Calculated properties

With PET-OMat-S (machine-learned potential), we obtain for Se1 Te2 Zn3 in Imm2, #44 (remark: without LO-TO splitting) a top optical phonon of 197 cm-1. With GFN1-xTB (tight binding), we obtain for Al4 As1 P3 in Amm2, #38 (remark: without LO-TO splitting) a top optical phonon of 384 cm-1. With SevenNet-l3i5 (machine-learned potential), we obtain for NbSi5C5Sn in Pm (remark: without LO-TO splitting) a top optical phonon of 879 cm-1. Calculations on vacancy-ordered double perovskite Cs2GeCl6 with DFT-PBE (remark: without LO-TO splitting) yield a top optical phonon of 282 cm-1. With PET-OMat-S (machine-learned potential), we obtain for Se2 Te5 Zn7 in R3m, #160 (remark: without LO-TO splitting) a top optical phonon of 215 cm-1. With MACE-MPA-0 (machine-learned potential), we obtain for an ultrathin sheet of Ta1 Te2 (remark: without LO-TO splitting) a top optical phonon of 186 cm-1. With rVV10, we obtain for GeBiSb3Te7 in P3m1 (remark: without LO-TO splitting) a top optical phonon of 156 cm-1. Calculations on Ge2 W1 in I4/mmm, #139 (+1% biaxial strain in the (100) plane, other dimensions held) with DFT-PBE (remark: without LO-TO splitting) yield a top optical phonon of 251 cm-1. With DFT (r2SCAN), we obtain for TiNbRu2 in P4/mmm (-0.75% uniaxial strain along [110]) (remark: without LO-TO splitting) a top optical phonon of 305 cm-1. With PET-OMAD-S (machine-learned potential), we obtain for Al1 Nb1 Ru2 in P4/mmm, #123 (+4.5% shear strain between [110] and [001]) (remark: without LO-TO splitting) a top optical phonon of 381 cm-1. Calculations on Ge2 Ni3 Pd1 Si2 in Pm, #6 with PET-OMat-S (machine-learned potential) (remark: without LO-TO splitting) yield a top optical phonon of 377 cm-1. Calculations on B4 Fe1 Pd3 in Cm, #8 with MACE-MPA-0 (machine-learned potential) (remark: without LO-TO splitting) yield a top optical phonon of 756 cm-1.